Task: estimate the DFT-PBEsol result for the (110) surface of RuSn (Pm-3m) (9.0 Å film).
Answer: surface energy 1.25 J m⁻²

Q: What does DFT (LDA) give for the (001) surface of Sr4CaO5 (I4/m) (5.1 Å film) (remark: doubtful: it includes the strain energy of another functional's geometry)?
A: The surface energy is 0.67 J m⁻².

Q: What does DFT-PBEsol give for a Ca_Na center (next to 4 F and 2 H) in Na4HF3 (Pm-3m, No. 221) (1/16 substitution)?
A: The energy of substitution is 1.05 eV.

Task: estimate the DFT-r2SCAN result for P substituting for B in CrB-type NbB (Cmcm) (1 in 14).
Answer: unit-cell parameter a 3.323 angstrom, unit-cell parameter b 8.770 angstrom, cell parameter along the c axis 3.192 angstrom, average of the 2 shortest interatomic distances from the doping site 2.064 angstrom and lattice volume change on a per-atom basis 1.852 %

Q: What does revTPSS give for a Sb_Si center (site 1 of 2) in InCuSi2O6 (R3, No. 146) (1/8 substitution)?
A: The calculated width of the largest electronic gap close to EF is 0.283 eV and the calculated occupied-unoccupied gap is 0.000 eV.

Q: What does DFT-PBEsol give for Zn substituting for Ni in BiNiF6 (R-3) (1 in 4)?
A: The N(E) within ~0.4 eV of EF is 0.225 states/eV per atom and the max. atomic spin moment ms is 0.654 μ_B.

Q: What does DFT-r2SCAN give for Br substituting for O (site 2 of 4) in SiO2 (Cc) (1 in 24)?
A: The total spin magnetic moment of the cell is 1 μ_B and the max. atomic spin moment ms is 0.137 μ_B.

Task: estimate the DFT-r2SCAN result for Ru2SrO6 (P-31m, No. 162).
Answer: K0 104 GPa

Task: estimate the DFT-r2SCAN result for In3GaAl4N6P2 (Cm).
Answer: average volume per atom 14.5 Å3/atom

Q: What does PET-OMat-S (machine-learned potential) give for Mn5B2Ge (I4/mcm, No. 140)?
A: The average volume per atom is 10.4 Å3/atom.

Task: estimate the DFT-r2SCAN result for Mo4Nb3 (R-3, No. 148).
Answer: unit-cell parameter a 12.02 angstrom and cell parameter along the c axis 5.555 angstrom

Task: estimate the DFT-PBEsol result for a Vac_Te⁰ center (site 1 of 3) in InY6Te5 (C2/m, No. 12) (periodic cell with 36 atoms).
Answer: N(E) within ~0.4 eV of EF 0.448 states/eV per atom